DFT results

compound & symmetry & system & functional & remark & isotropic component of the aluminum-27 hyperfine interaction [MHz] & axial part b of the aluminum-27 hyperfine interaction (A∥ = A$_{iso}$ + 2b) [MHz] \\
\hline
α-Al$_2$O$_3$ & R$\bar{3}$c, no. 167 & Si$_\text{Al}$-Mg$_\text{Al}$ complex, charge +1, spin 1/2, about C1 symmetry, nucleus: Al with 6 O at 1.85 to 1.95 Å, 1.94 Å from the atom with the most spin & PBEsol on HSE06 geometries & the isotropic part lacks core polarization & -11.2 & 0.54 \\
wurtzite AlN & - & H$_\text{i}$-Be$_\text{Al}$ complex, charge -1, spin 1/2, about Cs symmetry, nucleus: Al with 4 N at 1.87 to 1.91 Å, 3.86 Å from the atom with the most spin, mean of 2 alike & r2SCAN on HSE06 geometries & this charge is never the stable one; the isotropic part lacks core polarization & 48.5 & 3.81 \\